## SrAg4In8 [C2/m], neutral In vacancy (14-fold site), 26-atom cell, from the pure elements
DFT-HSE06 results
remark: doubtful: it includes the strain energy of another functional's geometry
ΔEf: 0.54 eV

## CrMo3C2N2 [P3m1], neutral Mo vacancy (VMo) (next to 6 C), 32 atoms per supercell, pure elements as reference
PET-MAD-S 1.6 (machine-learned potential) results
ΔEf: 3.83 eV

## In6N5As [P3m1], neutral In vacancy (VIn) (site 6 of 6), 36 atoms per supercell, pure elements as reference
PBEsol+D3 results
remark: doubtful: it includes the strain energy of another functional's geometry
ΔEf: 5.09 eV

## CoNi3Cu2Al6 [Amm2], neutral Cu vacancy (VCu) (14-fold site), 24 atoms per supercell, pure elements as reference
DFT (LDA) results
remark: doubtful: it includes the strain energy of another functional's geometry
ΔEf: 0.63 eV

## Zr2V3Pt [P63/mmc], neutral vanadium vacancy (Vac_V), 36 atoms per supercell, pure elements as reference
BEEF-vdW results
remark: doubtful: it includes the strain energy of another functional's geometry
ΔEf: 2.72 eV

## CaSc2In9 [P4/mmm], neutral In vacancy (VIn) (site 2 of 4), 24 atoms per supercell, pure elements as reference
r²SCAN+D3(BJ)-ATM results
remark: doubtful
ΔEf: 0.93 eV

## LaZn3Si [I4mm], neutral Zn antisite on the Si site (ZnSi), 25 atoms per supercell, pure elements as reference
DFT-PBEsol results
ΔEf: 0.75 eV

## Pd3AuSn2Sb6 [R-3], neutral Sb antisite on the Sn site (SbSn), 24 atoms per supercell, pure elements as reference
vdW-DF-cx results
remark: doubtful: it includes the strain energy of another functional's geometry
ΔEf: -0.07 eV

## Ru3PtPd2Si3 [Pm], neutral Si antisite on the Pd site (SiPd) (3-fold site), 36 atoms per supercell, pure elements as reference
OFR2 results
remark: doubtful: it includes the strain energy of another functional's geometry
ΔEf: -0.14 eV

## YFePdSi2 [I-4m2], neutral Fe vacancy (VFe), 25 atoms per supercell, pure elements as reference
MACE-MPA-0 (machine-learned potential) results
ΔEf: 1.12 eV

## MnRh2Ga4 [P4/mmm], neutral Ga antisite on the Rh site (GaRh) (site 1 of 2), 28 atoms per supercell, pure elements as reference
DFT-r2SCAN results
ΔEf: 2.07 eV

## Ge3Si3N8 [P3], neutral Ge vacancy (site 1 of 2), 28-atom cell, from the pure elements
LAK results
remark: doubtful: it includes the strain energy of another functional's geometry
ΔEf: 9.25 eV

## Sc4IrNi2 [R-3m], neutral H at an interstitial site (H_i), 28 atoms per supercell, pure elements as reference
MACE-MPA-0 (machine-learned potential) results
ΔEf: -0.66 eV

## TaNb3C2N2 [P-6m2], neutral Ta vacancy, 32-atom cell, from the pure elements
r²SCAN+SOC results
ΔEf: 4.22 eV

## Ni3Au3InSn5 [P3m1], neutral Au antisite on the Ni site (AuNi) (site 2 of 3), 36 atoms per supercell, pure elements as reference
DFT-r2SCAN results
ΔEf: 0.52 eV

## InBPAs [Pmm2], neutral P antisite on the B site (PB), 32 atoms per supercell, pure elements as reference
DFT-PBEsol results
ΔEf: 0.35 eV